DFT results

RPBE ΔSCF on r2SCAN+rVV10 geometries gives a surface Co atom (bonded to 9 Co, and to Si of the adsorbate; level with the adsorbate-free surface's top heavy atom; one of 2 alike) beside the adsorbed product of the step SiH2Cl* → SiH2* + Cl* (earlier: SiH2Cl2 dissociates at its bond to Cl) on adsorbate-free Co(0001) (coverage 1.19 per nm²) (remark: its lab check passed, but had no case like this; its calibration, in a metal, may not carry over; the product may have lower forms; about the mean of a spin-split line) a Co 2p3/2 core-level binding energy relative to E$_{F}$ (calibrated against one experimental peak) of 778.21 eV.